Calculated properties

We ran HSE06-D3(BJ)//r²SCAN+rVV10 on the etch step (*O)Si(CH3)3 + HF(g) + H2O(g) → *OH + H2O(g) + SiF(CH3)3(g) (HF breaking the last Si-O back bond, with H2O as the proton's relay) on silylated alpha-cristobalite SiO$_2$ (101) surface, 2.4 O-SiMe3 and 2.4 OH per square nanometer (1.63 nm² cell) (remark: r2SCAN+rVV10 missed its lab check on barriers) and found that its activation barrier (from the adsorbed state) is 1.81 eV, its transition-state energy (relative to the separated reactants) is 0.46 eV and its reverse barrier (from the adsorbed products) is 1.68 eV.
When the reaction H2S(g) → SH* + H* (dissociative adsorption; SH goes to the Si adatom and H to the Si rest atom) at an adatom and the nearest rest atom (bare Si and bare Si) on bare Si(111)-(2×2) surface with adatoms (1.54 nm² cell) is calculated with r²SCAN+rVV10 (remark: this method missed its lab check on barriers), the activation barrier (from the adsorbed state) is 0.01 eV, the transition-state energy (relative to the separated reactants) is -0.37 eV and the reverse barrier is 1.96 eV.
When the reaction S-H* + SiH3(NiPr2) → S-SiH3* + HNiPr2 (first ligand exchange) on Ge(100)-(2×1), with one SH and one H on each dimer, and every SH on the same side of the row (1.28 nm² cell) is calculated with ωB97M-V//r²SCAN+rVV10 with a CCSD(T) cluster correction (remark: r2SCAN+rVV10 missed its lab check on barriers), the activation barrier (from the adsorbed state) is 0.47 eV, the transition-state energy (relative to the separated reactants) is -0.18 eV, the reverse barrier (from the adsorbed products) is 0.87 eV and the overall barrier (largest rise from any state to a later one, desorption included) is 0.50 eV.
We ran rev-vdW-DF2//r²SCAN+rVV10 on the etch step (*N)2(*NH)Si(OCH3) + HF(g) + H2O(g) → (*N)2(*NH)SiF + CH3OH(g) + H2O(g) (HF replacing OCH3, with H2O as the proton's relay) on β-Si$_3$N$_4$(0001) slab capped with 6.0 NH$_2$/nm² and 6.0 NH/nm² (1.50 nm² cell) (remark: r2SCAN+rVV10 missed its lab check on barriers; a lower path may exist; a proton is already shared or passed in the adsorbed state) and found that its activation barrier (from the adsorbed state) is 1.80 eV.
When the reaction Cl* + H* → HCl(g) (recombinative desorption) at the two atoms of one dimer (Si-Cl and Si-H) on otherwise bare Si$_{0.5}$Ge$_{0.5}$(001)-2×1 (2.46 nm² cell) is calculated with rev-vdW-DF2//r²SCAN+rVV10 (remark: r2SCAN+rVV10 missed its lab check on barriers; a lower path may exist; one random arrangement of the alloy; the saddle may be that of another motion), the activation barrier is 2.55 eV, the reverse barrier (from the adsorbed products) is 0.05 eV and the overall barrier (largest rise from any state to a later one, desorption included) is 2.55 eV.